{"formula": "PtSnS(120) slab", "sg": "Pca21", "case": "Pt termination above Sn2S2", "xc": "DFT-r2SCAN", "occupied surface-state energy relative to the VBM [eV]": 0.18, "energy separation of unfilled surface states below the conduction-band bottom [eV]": 0.23, "mean of the two principal surface stresses (tension positive) [N/m]": 0.1}
{"formula": "LaB2O4Cl(011) slab", "sg": "P-1", "case": "O termination above BO", "xc": "DFT-r2SCAN", "occupied surface-state energy relative to the VBM [eV]": 0.11, "mean of the two principal surface stresses (tension positive) [N/m]": -0.4}
{"formula": "Sr2CaWO6", "sg": "P21/c", "case": "(10-1) surface, ending in O over O", "xc": "DFT-r2SCAN", "occupied surface-state energy relative to the VBM [eV]": 0.43, "mean of the two principal surface stresses (tension positive) [N/m]": 0.4}
{"formula": "MgAlCrO4(110) slab", "sg": "Imma", "case": "a half layer of Mg termination above AlCrO4", "xc": "r2SCAN+U", "occupied surface-state energy relative to the VBM [eV]": 0.22, "energy separation of unfilled surface states below the conduction-band bottom [eV]": 0.93, "mean of the two principal surface stresses (tension positive) [N/m]": 1.4}
{"formula": "CaZrO3(10-11) slab", "sg": "R-3c", "case": "a half layer of CaO termination above O", "xc": "DFT-r2SCAN", "occupied surface-state energy relative to the VBM [eV]": 0.20, "mean of the two principal surface stresses (tension positive) [N/m]": -0.5}
{"formula": "Bi3AsS6(10-2) slab", "sg": "P21/m", "case": "S termination above S and BiAsS2", "xc": "r2SCAN+rVV10", "occupied surface-state energy relative to the VBM [eV]": 0.32, "energy separation of unfilled surface states below the conduction-band bottom [eV]": 0.10, "mean of the two principal surface stresses (tension positive) [N/m]": -0.2}
{"formula": "K4Na2Si6O15(100) slab", "sg": "C2/c", "case": "a half layer of K termination above O", "xc": "DFT-r2SCAN", "occupied surface-state energy relative to the VBM [eV]": 0.14, "mean of the two principal surface stresses (tension positive) [N/m]": -0.2}
{"formula": "Mg2OS(010) slab", "sg": "Pmmn", "case": "Mg2OS termination above Mg2OS", "xc": "DFT-r2SCAN", "occupied surface-state energy relative to the VBM [eV]": 0.55, "energy separation of unfilled surface states below the conduction-band bottom [eV]": 1.08, "mean of the two principal surface stresses (tension positive) [N/m]": 1.9}